Calculated properties

## Al3 Ga4 In1 Sb8 (R3m)
hybrid DFT (HSE06) results
remark: doubtful: it includes the strain energy of another functional's geometry
mixing enthalpy with respect to R3m GaAlSb2 and R3m GaInSb2: 2.163 meV/atom